DFT results

When a sheet of 3R-molybdenum disulfide (2 layers) is calculated with PBE+D3(BJ), the cleavage energy is 0.5 J/m^2.

We ran PBEsol on GeSi5 (space group P3m1) and found that its cell length a is 3.867 Å, its unit-cell parameter c is 9.464 Å, its theoretical density is 2.887 g cm⁻³, its mean distance to the closest neighbouring atom is 2.357 Å and its shortest distance between non-H atoms is 2.347 Å.

We ran PBEsol on neutral V_Si (site 2 of 7) in Ge₅Si₇ (space group No. 8) (36-atom cell, Ge-rich) and found that its defect formation energy is 3.0 eV.

When Ge substituting for Si (site 3 of 4) in LaPtInSi2 (space group Pmm2) (25% Ge) is calculated with PBE, the cell length a is 4.443 Å, the unit-cell parameter b is 4.493 Å, the unit-cell parameter c is 10.53 Å, the average distance from the dopant site to its 5 nearest neighbors is 2.673 Å and the volume change per atom is 1.840 %.

When the rock-salt lanthanum monotelluride(001) surface (space group No. 225) (16.2 Å film) is calculated with RPBE (remark: doubtful: it includes the strain energy of another functional's geometry), the surface energy γ is 0.2 J/m^2.

We ran r2SCAN on a neutral B vacancy in HfTiB4 (space group P6/mmm) (24-atom cell, from the pure elements) and found that its defect formation energy is 3.7 eV.

When the MoPt2-type VNi₂(001) surface (15.0 Å film) is calculated with MEAM (force field), the surface energy γ is 2.4 J/m^2.

We ran AM05 on Ti₃VO₈ (space group No. 12) (remark: doubtful) and found that its average DOS within approximately ±0.4 eV of the Fermi level is 0.290 states/eV per atom and its spin polarization near the Fermi level is 80.09 %.

When a (001) film of AuGa (about 9 Å thick, with In for the outermost Ga) is calculated with rev-vdW-DF2 (remark: doubtful), the average DOS within approximately ±0.2 eV of the Fermi level is 0.382 states/eV per atom.

When ordered W₀.₅Mo₀.₅Si₂ (space group No. 65) is calculated with SevenNet-l3i5 (machine-learned potential), the G_Hill is 99.24 GPa and the Young's modulus (Voigt–Reuss–Hill average) is 257.9 GPa.

When the Ti₅Te₄(001) surface (space group No. 87) (7.4 Å film) is calculated with PBE, the workfunction is 4.0 eV.

When a (110) film of magnesium silicon nitride (about 10 Å thick (on the ordered crystal's own axes), with Hg for the outermost Mg) is calculated with PBE, the CBM depth below vacuum is 3.4 eV.

When Al₃PSb₂ (space group No. 44) is calculated with PBEsol, the formation enthalpy is -0.2 eV atom⁻¹.

When the (100) surface of GeTe (space group Pnma) (12.0 Å film) is calculated with PBE, the IP is 4.3 eV.

When neutral V_Ga (site 2 of 3) in ordered Ga₀.₅Al₀.₅As (space group No. 8) (36-atom cell, from the pure elements) is calculated with PET-OMat-S+D3(BJ) (machine-learned potential), the defect formation energy is 3.3 eV.

We ran PBEsol on ScAl₂GaO₆ (space group No. 146) and found that its theoretical density is 4.636 g cm⁻³, its mean distance to the closest neighbouring atom is 1.899 Å, its cell length a is 4.979 Å, its unit-cell parameter c is 13.24 Å, its mean bond length at the Sc site for 6-fold coordination is 2.114 Å and its mean bond length at the Al site for 6-fold coordination is 1.928 Å.